Computed values

Compound  Space group  Case  Theory  Average DOS within approximately ±0.4 eV of the Fermi level [states/eV per atom]
trigonal Pd2In3  P-3m1  Ir on the Pd site (Ir_Pd), 1 in 12  DFT-LDA  0.334